Calculated properties

According to r2SCAN+rVV10, wurtzite ZnO alloyed with Ca at 41.7% of the cation sites (fully relaxed Zn28Ca20O48 supercell, one special quasi-random structure) has an average internal structural parameter u of 0.4182.